At the DFT-PBEsol level, the band of the O-H stretch of weakly hydrogen-bonded OH bonded to Si (the higher in wavenumber of 2 such; 2 modes per cell) at the reacting site before the step O-H* + Ru(EtCp)(dmpd) → O-Ru(dmpd)* + EtCpH (dmpd = 2,4-dimethylpentadienyl) on (101) surface of α-cristobalite SiO₂ with 4.9 Q³ silanols/nm² (1.6 nm² cell) (remark: not checked against measurements) shows an IIR per cell (E ⊥ surface) of 3.4 km/mol.